First-principles data

Within GGA-PBEsol, MgCdSe2 (R3m) (-3.6% uniaxial strain along [0001], other dimensions held) is found to have an elastic strain energy of 8.707 meV per atom and a uniaxial normal stress (compression negative) of -2.794 GPa.
Within r2SCAN+D3(BJ), AgCaClSe (R-3m, No. 166) ((0001) biaxial strain, ε∥ = +3%, ε⊥ = 0) is found to have an elastic strain energy of 13.90 meV per atom and a ⟨σ∥⟩ (tension positive) of 2.864 GPa.
Sc2HfN (Immm) (+2.4% biaxial strain in the (001) plane, other dimensions held) was studied in PET-OMat-S (machine-learned potential), where its elastic strain energy equals 18.20 meV per atom and its ⟨σ∥⟩ (tension positive) equals 6.391 GPa.
SrHfO3 (strontium hafnium oxide) (Cmcm, No. 63) ((010) biaxial strain, ε = +3%) was studied in optPBE-vdW, where its elastic strain energy equals 21.55 meV per atom and its ⟨σ∥⟩ (tension positive) equals 8.355 GPa.
Within N12, CCdN2 (R-3m, No. 166) (under +3% shear between [0001] and [11-20]) is found to have an elastic strain energy of 0.658 meV per atom and a shear stress component of 0.489 GPa.
AsB4PSb2 (Amm2, No. 38) ((010) biaxial strain, ε = +0.75%) was studied in r²SCAN, where its elastic strain energy equals 1.650 meV per atom and its ⟨σ∥⟩ (tension positive) equals 2.356 GPa.
Within rMS-RPBEl, trirutile-type MgO6Ta2 (uniaxially strained by -1.6% along [110]) is found to have an elastic strain energy of 3.489 meV per atom and a uniaxial normal stress (compression negative) of -5.674 GPa.
Ga2PSb (R3m) (-1.2% biaxial strain in the (0001) plane) was studied in LDA, where its elastic strain energy equals 3.241 meV per atom and its ⟨σ∥⟩ (tension positive) equals -1.857 GPa.
post-perovskite GeMgO3 (uniaxially strained by +1.5% along [010]) was studied in GGA-PBEsol, where its elastic strain energy equals 1.940 meV per atom and its uniaxial normal stress (compression negative) equals 4.517 GPa.
tetragonal rutile O2Sn ((100) biaxial strain, ε = +1%) was studied in rigid-ion Morse (force field), where its elastic strain energy equals 2.384 meV per atom and its ⟨σ∥⟩ (tension positive) equals 3.170 GPa.
Within r2SCAN+D3(BJ), HfSnS2Se2 (P-3m1) (-0.5% biaxial strain in the (0001) plane) is found to have an elastic strain energy of 0.650 meV per atom and a ⟨σ∥⟩ (tension positive) of -0.799 GPa.
rock-salt OSr ((110) biaxial strain, ε∥ = +2.4%, ε⊥ = 0) was studied in PBEsol+D3, where its elastic strain energy equals 13.50 meV per atom and its ⟨σ∥⟩ (tension positive) equals 5.111 GPa.
Within PET-MAD-S 1.6 (machine-learned potential), BaYSe2F (P4/mmm) (-3% biaxial strain in the (001) plane, other dimensions held) is found to have an elastic strain energy of 25.12 meV per atom and a ⟨σ∥⟩ (tension positive) of -5.213 GPa.
Within GGA-PBEsol, Pb2MgSnTe4 (lead magnesium tin telluride) (R3m, No. 160) ((11-20) biaxial strain, ε = +2%) is found to have an elastic strain energy of 5.990 meV per atom and a ⟨σ∥⟩ (tension positive) of 1.485 GPa.
LiAlI4 (lithium aluminum iodide) (I-4, No. 82) ((100) biaxial strain, ε = -1%) was studied in WC, where its elastic strain energy equals 0.309 meV per atom and its ⟨σ∥⟩ (tension positive) equals -0.115 GPa.
OSb2Sr4 (I4mm, No. 107) ((001) biaxial strain, ε = -1.2%) was studied in TM (remark: doubtful), where its elastic strain energy equals 2.876 meV per atom and its ⟨σ∥⟩ (tension positive) equals -1.209 GPa.
Within EAM (force field), the Cu-Al compound CuAl (Pm-3m, No. 221) ((001) biaxial strain, ε = +2.4%) is found to have an elastic strain energy of 21.65 meV per atom and a ⟨σ∥⟩ (tension positive) of 11.78 GPa.
Within BEEF-vdW, CsF6GeLi (P312, No. 149) ((0001) biaxial strain, ε = +3%) is found to have an elastic strain energy of 3.797 meV per atom and a ⟨σ∥⟩ (tension positive) of 1.344 GPa.
W2MoGeC4 (P3m1) (+0.5% biaxial strain in the (11-20) plane) was studied in PET-OMat-S (machine-learned potential), where its elastic strain energy equals 0.547 meV per atom and its ⟨σ∥⟩ (tension positive) equals 1.450 GPa.
Within PET-OMat-S+D3(BJ) (machine-learned potential), CuN2P (I-42d, No. 122) ((110) biaxial strain, ε∥ = -2.4%, ε⊥ = 0) is found to have an elastic strain energy of 18.65 meV per atom and a ⟨σ∥⟩ (tension positive) of -13.80 GPa.
Within PET-OMAD-S (machine-learned potential), monoclinic Ga2O3 ((001) biaxial strain, ε = -3%) is found to have an elastic strain energy of 17.95 meV per atom and a ⟨σ∥⟩ (tension positive) of -8.940 GPa.
CGe4Si5 (I-4m2, No. 119) (under +3.6% shear between [110] and [001]) was studied in HSE03, where its elastic strain energy equals 6.267 meV per atom and its shear stress component equals 2.970 GPa.
B4 MgSe (uniaxially strained by +1.5% along [1-100]) was studied in r²SCAN, where its elastic strain energy equals 0.893 meV per atom and its uniaxial normal stress (compression negative) equals 0.746 GPa.
Within SevenNet-l3i5 (machine-learned potential), CaF2-type Al2Pt (uniaxially strained by +1.2% along [111]) is found to have an elastic strain energy of 0.365 meV per atom and a uniaxial normal stress (compression negative) of 0.539 GPa.